{"compound": "isolated Co adatom at the A step of stepped Zr(0001) (square microfacet)", "method": "DFT (PBEsol)", "remark": "functionals disagree on its spin", "distance to the nearest Zr atom (at the step's foot) [Å]": 2.43, "magnitude of its Hirshfeld spin moment (at the step's foot) [μB]": 0.00}